| crystal | space group | system | theory | result |
|---|---|---|---|---|
| CaMg5As4 | P-3m1 | -1.5% biaxial strain in the (10-10) plane | HSE06 hybrid DFT | computed smallest direct gap 1.990 eV; energy relative to the unstrained cell 3.194 meV/atom; mean in-plane stress, positive in tension -1.572 GPa |
| Sr2CN2BrI | Cm | on the lattice of Ba2CN2BrI | DD-r2SCANH | computed smallest direct gap 6.427 eV |
| MgZnSSe | Pmm2 | at 0.5 GPa | AK13 | computed smallest direct gap 3.799 eV |
| hexagonal SrHOI | No. 186 | at a pressure of 1.5 GPa | evGW0@PBEsol | computed smallest direct gap 5.880 eV |